Simulation summary

diffusion of the Al vacancy along the coincidence interface of NiAl(110) with bcc Ta(110), CSL-type match of 2:3 surface cells, in-plane rotation 0°, Ta strain 0.1% and 0.1% by DFT-PBEsol (remark: the same calculation in r2SCAN missed its lab check; an idealized interface) -> segregation energy referenced to the identical defect in bulk NiAl (negative values favor segregation) -0.26 eV
diffusion of the Al vacancy along the Σ5 (210)[001] symmetric tilt grain boundary in CsCl-type NiAl by DFT-PBEsol (remark: not checked against measurements) -> segregation energy referenced to the identical defect in bulk NiAl (negative values favor segregation) -0.27 eV
diffusion of the Ni self-interstitial along the coincidence interface of NiAl(110) with Ru(0001), CSL-type match of 8:15 surface cells, in-plane rotation 30°, Ru strain -0.2% and -2.2% by DFT (r2SCAN) (remark: this method missed its lab check; an idealized interface) -> segregation energy referenced to the identical defect in bulk NiAl (negative values favor segregation) -2.03 eV